Task: estimate the HSE result for ZnCoCa$_{2}$O$_{2}$Se$_{2}$ in P3m1, trigonal (remark: not the ground state).
Answer: magnetic moment per atom 0.38 μ_B/atom